According to r²SCAN with HSE06 band edges, a missing Li atom in Li6Ho(BO3)3 (P2_1/c, monoclinic) (crystallographic site 4e, x/a = 0.43, y/b = 0.0, z/c = 0.32) (remark: further charges may be stable) has a number of unpaired electrons in the 0 charge state of 1 and a number of unpaired electrons in the -1 charge state of 0.00.
According to r²SCAN with HSE06 band edges, an interstitial H atom in Cs3LiTi7O16 (P1, triclinic) has a number of unpaired electrons in the +1 charge state of 0.00, a number of unpaired electrons in the 0 charge state of 1 and a number of unpaired electrons in the -1 charge state of 0.00.
At the r²SCAN with HSE06 band edges level, a Li-on-Ca substitution in calcium scandium oxide (Fd-3m, cubic) shows a number of unpaired electrons in the +1 charge state of 0.00, a number of unpaired electrons in the 0 charge state of 1 and a number of unpaired electrons in the -1 charge state of 0.00.
According to r²SCAN with HSE06 band edges, a N-on-O substitution in melilite-type distrontium zinc disilicate (2c position, (x, y, z) = (0, 0.5, 0.84)) (remark: further charges may be stable) has a number of unpaired electrons in the 0 charge state of 1 and a number of unpaired electrons in the -1 charge state of 0.00.
At the r²SCAN with HSE06 band edges level, F on O's site in Lu2WO6 (P2/c) (site 4g at 0.01 0.14 0.89) (remark: further charges may be stable) shows a number of unpaired electrons in the +1 charge state of 0.00 and a number of unpaired electrons in the 0 charge state of 1.
At the r²SCAN+rVV10 with HSE06 band edges level, a missing Ti atom in FeOCl-type titanium nitride iodide (remark: further charges may be stable) shows a number of unpaired electrons in the +2 charge state of 0.00, a number of unpaired electrons in the -2 charge state of 0.00 and a number of unpaired electrons in the -3 charge state of 1.
According to r²SCAN+rVV10 with HSE06 band edges, a Ga-on-Ge substitution in Sc2GeSe4 (Fd-3m, cubic) has a number of unpaired electrons in the +1 charge state of 0.00 and a number of unpaired electrons in the 0 charge state of 1.
At the r²SCAN with HSE06 band edges level, antisite Zr on the La sublattice in La4Zr3O12 (P1, triclinic) (1a (0.56, 0.09, 0.26)) shows a number of unpaired electrons in the +1 charge state of 0.00, a number of unpaired electrons in the 0 charge state of 1 and a number of unpaired electrons in the -1 charge state of 0.00.
According to r²SCAN with HSE06 band edges, a missing Ta atom in NaBa3TaO6 (R-3c, rhombohedral) (remark: further charges may be stable) has a number of unpaired electrons in the -5 charge state of 0.00.
At the r²SCAN with HSE06 band edges level, a Fe-on-Ga substitution in InGaN2 (Pmc2_1, orthorhombic) shows a number of unpaired electrons in the +2 charge state of 3, a number of unpaired electrons in the +1 charge state of 4 and a number of unpaired electrons in the 0 charge state of 5.
At the r²SCAN+rVV10 with HSE06 band edges level, a Pb-on-Tl substitution in Tl3Cu3Ta2S8 (C2, monoclinic) (4c position, (x, y, z) = (0.18, 0.51, 0.21)) shows a number of unpaired electrons in the +1 charge state of 0.00, a number of unpaired electrons in the 0 charge state of 1 and a number of unpaired electrons in the -1 charge state of 0.00.
At the r²SCAN+rVV10 with HSE06 band edges level, C on Bi's site in Y3Au3Bi4 (I-43d) shows a number of unpaired electrons in the +1 charge state of 0.00, a number of unpaired electrons in the 0 charge state of 1 and a number of unpaired electrons in the -1 charge state of 0.00.
At the r²SCAN with HSE06 band edges level, a vanadium-on-Ti substitution in monoclinic BIT (2a (0.58, 0.25, 0.36)) shows a number of unpaired electrons in the +1 charge state of 0.00, a number of unpaired electrons in the 0 charge state of 1, a number of unpaired electrons in the -1 charge state of 2 and a number of unpaired electrons in the -2 charge state of 3.
According to r²SCAN with HSE06 band edges, V on Ca's site in Ca2AgBiS4 (Fmm2) has a number of unpaired electrons in the +2 charge state of 1, a number of unpaired electrons in the +1 charge state of 2 and a number of unpaired electrons in the 0 charge state of 3.
According to r²SCAN with HSE06 band edges, a N-on-S substitution in MgCd2S3 (Imm2, orthorhombic) (at (0, 0.5, 0.27) on the 2b Wyckoff position) (remark: further charges may be stable) has a number of unpaired electrons in the +3 charge state of 2, a number of unpaired electrons in the +2 charge state of 1, a number of unpaired electrons in the 0 charge state of 1 and a number of unpaired electrons in the -1 charge state of 0.00.
According to r²SCAN+rVV10 with HSE06 band edges, Cd vacancy in CdZnTe2 (P3m1) has a number of unpaired electrons in the -1 charge state of 1 and a number of unpaired electrons in the -2 charge state of 0.00.
According to r²SCAN with HSE06 band edges, a Ni-on-Cu substitution in Cu10Te4S13 (Cm, monoclinic) (2a (0, 0, 0)) (remark: further charges may be stable) has a number of unpaired electrons in the 0 charge state of 1 and a number of unpaired electrons in the -1 charge state of 0.00.
At the r²SCAN with HSE06 band edges level, Al on Si's site in RbAlSiO4 (Pna21) (remark: further charges may be stable) shows a number of unpaired electrons in the 0 charge state of 1 and a number of unpaired electrons in the -1 charge state of 0.00.
At the r²SCAN with HSE06 band edges level, a missing Cu atom in sulvanite copper niobium sulfide (P-43m, cubic) shows a number of unpaired electrons in the 0 charge state of 1 and a number of unpaired electrons in the -1 charge state of 0.00.
At the r²SCAN with HSE06 band edges level, a Sb-on-Sn substitution in strontium tin oxide (Cmcm, orthorhombic) (remark: further charges may be stable) shows a number of unpaired electrons in the +1 charge state of 0.00 and a number of unpaired electrons in the 0 charge state of 1.
At the r²SCAN with HSE06 band edges level, an Al-on-Zn substitution in AgZnVO4 (I-4, tetragonal) (remark: further charges may be stable) shows a number of unpaired electrons in the +1 charge state of 0.00 and a number of unpaired electrons in the 0 charge state of 1.
According to r²SCAN with HSE06 band edges, a Sb-on-Pb substitution in PbTi2O6 (C2/m, monoclinic) has a number of unpaired electrons in the +1 charge state of 0.00 and a number of unpaired electrons in the 0 charge state of 1.
According to r²SCAN with HSE06 band edges, a Ba-on-Rb substitution in Rb2Cu2TiS4 (P4_2/mcm, tetragonal) (remark: further charges may be stable) has a number of unpaired electrons in the +1 charge state of 0.00 and a number of unpaired electrons in the 0 charge state of 1.
According to r²SCAN with HSE06 band edges, Zr vacancy in CaZr2TeO8 (Cmmm) has a number of unpaired electrons in the -3 charge state of 1 and a number of unpaired electrons in the -4 charge state of 0.00.